Compound & Symmetry & Case & Functional & Result \\
\hline
trigonal Sn4Si3C & P3m1 & - & PBEsol & average DOS within approximately ±0.2 eV of the Fermi level 0.148 states/eV per atom; GH 36.05 GPa; aggregate Young's modulus Y (VRH) 91.98 GPa; C11 114.1 GPa; C12 48.37 GPa; C13 34.03 GPa \\
rhombohedral TiMo2Si2C5 & R3m & (0001) biaxial strain, ε = +1% & HSE06 & average DOS within approximately ±0.2 eV of the Fermi level 0.324 states/eV per atom; total energy per atom referenced to zero strain 2.894 meV per atom; average in-plane normal stress (+ tensile, − compressive) 4.033 GPa \\